DFT results

orthorhombic Pd3Fe in Pmmn, (100) slab, 8.9 Å thick layer by DFT-PBE → mean density of states in a window of roughly ±0.2 eV centred on EF 0.839 states/eV per atom, spin polarisation of the electronic states near the Fermi level -50.82 %, largest single-site spin moment (m_max) 3.369 μB